Simulation summary

## ZnIn2SnSb4 in I-42m
r2SCANh results
V/N: 33.1 Å³/atom

## smithsonite (zinc carbonate)
DFT-HSE06 results
theoretical band-gap energy: 5.86 eV